Simulation summary

- TaRuCoGa in F-43m: DFT-PBEsol average DOS within approximately ±0.4 eV of the Fermi level 0.608 states/eV per atom, spin polarisation near the Fermi level 37.12 %, largest atomic spin magnetic moment 0.805 μB
- RuO2 in P42/mnm, Zr substituting for Ru, 25% Zr: rev-vdW-DF2 average DOS within approximately ±0.4 eV of the Fermi level 0.645 states/eV per atom
- HfPt3Pd4(010) surface in Immm, 9.9 Å film: hybrid DFT (HSE06) vacuum work function 4.8 eV
- Ga2Al2B2AsP5 in C2: hybrid DFT (HSE06) volume per atom 18 Å3/atom
- CaNi4Au8 in C2/m, neutral interstitial gold (Au(i)), 26-atom cell: BEEF-vdW (remark: doubtful: a label or description may not fit the structure that was computed) average DOS within approximately ±0.4 eV of the Fermi level 0.672 states/eV per atom
- Sr3Mg4Y in P4/mmm, neutral yttrium vacancy (V(Y)), 32-atom cell: DFT (r2SCAN) average outward relaxation of the first-neighbor shell around the defect -0.318 Å, largest displacement of a host atom 0.330 Å
- Ruddlesden-Popper Ba2SnO4, cadmium incorporated on the tin sublattice (Cd(Sn)), 1 in 5: r2SCAN+rVV10 calculated largest energy gap near the Fermi level 2.927 eV, calculated gap between the highest occupied and lowest unoccupied levels 0.061 eV
- rock salt CaO, scandium incorporated on the calcium sublattice (Sc(Ca)), 1 in 16: DFT (r2SCAN) a 4.767 Å, ⟨d⟩ from the doped site to its 6 NNs 2.241 Å, relative variation of the volume per atom -1.715 %
- Sc2N in R-3m, (11-20) surface, 9.6 Å film: hybrid DFT (HSE06) vacuum work function 3.2 eV
- D019 Ti3Sn, nickel incorporated on the tin sublattice (Ni(Sn)), 1 in 6: hybrid DFT (HSE06) substitution energy 1.6 eV
- CoPt in P4/nmm: MEAM (force field) (remark: without LO-TO splitting) highest optical phonon frequency at Γ 226 cm-1
- Ti4Si2CdSb5 in Amm2, middle pair: DFT (r2SCAN) closest separation of the Cd atom pair 3.828 Å